{"formula": "Y4MgNi4H", "sg": "#44", "case": "spin-paired calculation", "xc": "r²SCAN", "formation energy [eV per atom]": -0.4}
{"formula": "ScGa5(BO3)6", "sg": "#5", "xc": "r²SCAN", "formation energy [eV per atom]": -2.5}
{"formula": "Pd9Tl2Pb", "sg": "P4/mmm", "xc": "r²SCAN", "formation energy [eV per atom]": -0.2}
{"formula": "TbTc2Si2", "sg": "#139", "xc": "r²SCAN", "formation energy [eV per atom]": -0.7}
{"formula": "LaMg3P3", "sg": "#194", "xc": "r²SCAN", "formation energy [eV per atom]": -1.1}
{"formula": "GaHf2N3", "sg": "R-3m", "xc": "r²SCAN", "formation energy [eV per atom]": -1.4}
{"formula": "HfSnS3", "sg": "#62", "xc": "r2SCAN+rVV10", "formation energy [eV per atom]": -1.3}
{"formula": "Y2UO6", "sg": "P-3m1", "xc": "r²SCAN", "formation energy [eV per atom]": -3.7}
{"formula": "CdAl2Te4", "sg": "#111", "xc": "HSE06+D3", "formation energy [eV per atom]": -0.5}
{"formula": "TlInCl6", "sg": "#12", "xc": "r2SCAN+rVV10", "formation energy [eV per atom]": -1.2}
{"formula": "AlB2-type DyGa2", "xc": "r²SCAN", "formation energy [eV per atom]": -0.8}
{"formula": "RhInGe", "sg": "#129", "case": "spin-paired calculation", "xc": "r2SCAN+rVV10", "formation energy [eV per atom]": -0.3}
{"formula": "Ba3Al2Si2H4", "sg": "R-3m", "xc": "r2SCAN+rVV10", "formation energy [eV per atom]": -0.6}
{"formula": "InSbO4", "sg": "I41md", "xc": "optB86b-vdW", "formation energy [eV per atom]": -1.6}
{"formula": "Pd2SBr2", "sg": "#141", "xc": "PBEsol", "formation energy [eV per atom]": -0.3}
{"formula": "Rb3Ba5Au10Sn2", "sg": "#166", "xc": "PBE", "formation energy [eV per atom]": -0.6}